| crystal | case | functional | remark | binding energy (positive if bound) relative to interstitial H 5.4 Å into the amorphous HfO2 (Fermi level at the VBM of amorphous In2O3) [eV] | binding energy (positive if bound) relative to interstitial H 5.4 Å into the amorphous HfO2 (Fermi level at mid-gap of amorphous In2O3) [eV] | binding energy (positive if bound) relative to interstitial H 5.4 Å into the amorphous HfO2 (Fermi level at the CBM of amorphous In2O3) [eV] |
|---|---|---|---|---|---|---|
| O vacancy with added H near the amorphous HfO2/amorphous In2O3 interface | distance from interface 1 into the amorphous HfO2: 0.0 Å | r2SCAN | one site in one model; the defect moves or rebonds away from this site; a lower structure may be missing; the passivant doesn't stay bonded at the defect; its depth differs with its charge; not checked against measurements | 0.25 | 0.25 | 0.25 |